DFT results

At the DFT (LDA) level, monoclinic GaInBa<sub>2</sub>O<sub>5</sub> (Cm) (under biaxial strain of +1% in the (001) plane, other dimensions fixed) shows a hole effective mass (harmonic mean over directions) of 3.362 m_0.